Simulation summary

amorphous InGaZnO4, O atom (bonded to 1 In, 1 Ga and 2 Zn; 2.99 Å from the defect) at interstitial H (charge +1; as a hydroxyl; nearest metals Ga at 2.4 Å, Zn at 2.5 Å, Zn at 2.7 Å, Zn at 2.8 Å and Ga at 3.0 Å)
functional: LAK on r²SCAN geometries
remark: such values missed their lab check; a learned potential made the glass
C_Q(¹⁷O): -2.39 MHz